First-principles data

InAlO3 (Pna2_1) | HSE06 | formation energy: -2.3 eV/atom
Ba2ZnTeO6 (R-3m) | r2SCAN+rVV10 | formation energy: -2.3 eV/atom
Y2SeS2 (Immm) | r2SCAN+rVV10 | formation energy: -2.3 eV/atom
Al2SnF8 (P2/c) | r2SCAN | formation energy: -3.5 eV/atom